First-principles data

## In2ZnIr (P63/mmc)
HSE results
average DOS within approximately ±0.2 eV of the Fermi level: 0.188 states/eV per atom

## NiCoSi2 (P4mm), lattice fixed to that of PtNiSi2
AM05 results
average DOS within approximately ±0.2 eV of the Fermi level: 0.640 states/eV per atom
mean Fermi velocity ⟨v_F⟩: 2.623 10⁵ m/s
spin polarization P close to the Fermi level: -24.25 %
maximum site-projected spin moment: 0.121 μ_B

## Sn2Sc6C (Fm-3m), lattice fixed to that of Sc6Sn2O
HSE results
average DOS within approximately ±0.2 eV of the Fermi level: 0.799 states/eV per atom

## MgCuCaSi2 (I-4m2)
GGA-PBEsol results
average DOS within approximately ±0.2 eV of the Fermi level: 0.201 states/eV per atom
G_H: 51.07 GPa
Hill Young's modulus E_H: 124.7 GPa
stiffness matrix element C11: 127.6 GPa
stiffness matrix element C12: 44.19 GPa
stiffness matrix element C13: 40.35 GPa